DFT results

## Pd deposited on Rh(100) at 650 K and 30 ML/s
PBE barriers and bonds in kinetic Monte Carlo results
log10 of the islands per cm²: 12.29
seed left bare at 1 ML: 2.50 %

## Ag epilayer grown at 0.02 monolayers/s on a (100)-oriented Ag substrate at 260 K
PBE barriers and bonds in kinetic Monte Carlo results
log10 of the islands per cm²: 12.45
seed left bare at 1 ML: 10.3 %